DFT results

DFT-PBE predicts that a neutral K vacancy (V_K) in monoclinic potassium chromite (KCrO2) (C2/m) (32-atom cell, from the pure elements) has a ΔEf of 0.28 eV.
MACE-MPA-0+D3(BJ) (machine-learned potential) predicts that a neutral Br self-interstitial (Br_i) in CdCl2-type cadmium bromide (36-atom cell, Br-rich) has a ΔEf of 1.22 eV.
revPBE predicts that a (11-20) slab of rhombohedral Al4 As1 P2 Sb1 (R3m) (6.1 Å film) has an IP of 4.88 eV.
DFT-PBEsol gives a C substitutional on N (C_N) in rhombohedral B1 In1 N1 Sb1 (R3m) (1 in 7) an average DOS within approximately ±0.4 eV of the Fermi level of 0.121 states/eV per atom.
DFT-PBEsol predicts that a (010) slab of monoclinic C6 Hf1 Si3 Ti2 (Cm) (9.7 Å film) has a CBM depth below vacuum of 3.76 eV.
DFT (r2SCAN) predicts that a (111) slab of vacancy-ordered double perovskite rubidium hexachloropalladate (Fm-3m) (11.4 Å film) has a CBM depth below vacuum of 5.41 eV.
DFT-PBE gives a Bi substitutional on Pb (Bi_Pb) in tetragonal PZT 50/50 (Pb2ZrTiO6) (I4mm) (25% Bi) a lattice parameter a of 5.762 Å, a unit-cell parameter c of 8.449 Å, a mean dopant–neighbour distance over the 4 closest atoms of 2.381 Å and a change in average atomic volume of -0.359 %.
DFT (r2SCAN) predicts that a two-dimensional crystal of Ge4 S3 Se4 Te1 (remark: doubtful) has an electron work function of 5.72 eV.